Computed values

When the point defect Vac_{N} (q = 0) in Ca2PO3N (space group Pnma) (N-rich) is calculated with DFT (r2SCAN), the formation energy before relaxation is 4.81 eV and the total moment difference (final − initial) is 1 Bohr magnetons.